[HSE06] monoclinic As1 S2 (P2₁), point defect Co_S (site 3 of 8), 1 in 16: calculated largest eigenvalue gap in the neighborhood of the Fermi level = 1.447 eV, calculated E_LUMO − E_HOMO = 1.447 eV, total spin moment ms of the cell = 1 Bohr magnetons, maximum site-projected spin moment = 1.550 Bohr magnetons
[r2SCAN] rhombohedral Ba-Mg-Ag-Zn compound BaMg₂Ag₄Zn (R3̄m), neutral point defect Baᵢ, 32-atom cell: largest displacement of a host atom = 1.440 Å
[HSEsol] Ca-Mg-In compound Ca₃Mg₂In₂, (001) thin film, about 10 Å thick (on the ordered crystal's own axes), with Li for the outermost Ca: work function = 3.4 eV
[mBEEF] Ga7P2As4Sb (R3m), Pb substituting for Ga (site 3 of 7), 1 in 21 (remark: doubtful: it includes the strain energy of another functional's geometry): ΔE_sub = 1.9 eV
[SevenNet-0 (machine-learned potential)] trigonal Ti₂CoNi₂Si₄ (titanium cobalt nickel silicide) (P3m1): V/N = 14 Å3/atom
[PET-OMat-S (machine-learned potential)] tetragonal LuCo₂Ge₂ (lutetium cobalt germanide) (I4/mmm), (100) slab, 5.8 Å film: surface formation energy = 1.7 J/m²
[r2SCAN] hexagonal Mg-Zn-Al compound Mg₃ZnAl₃ (P6₃/m), (0001) slab, 11.7 Å film: surface formation energy = 0.7 J/m²
[AM05] W6Mo (Fmmm), (010) surface, 8.9 Å film: calculated bandgap = 0.0 eV
[HSE06] orthorhombic ordered Sn₀.₂₅Ge₀.₆₂₅Si₀.₁₂₅ (Pmm2), neutral point defect V_Ge (site 3 of 5), 32-atom cell: calculated E_LUMO − E_HOMO = 0.000 eV
[MVS] orthorhombic ordered Hf₀.₅Zr₀.₃₇₅Ti₀.₁₂₅ (Pmn2₁): DOS near EF (about ±0.4 eV) = 0.783 states/eV per atom
[PBEsol] tetragonal plutonium oxyfluoride (P4/nmm) (remark: doubtful): DOS near EF (about ±0.4 eV) = 1.585 states/eV per atom, near-EF spin polarization = 100 %
[WC] hexagonal Pt-Al compound Pt₅Al (P6̄2m), (101̄0) slab, 12.4 Å film: work function = 5.3 eV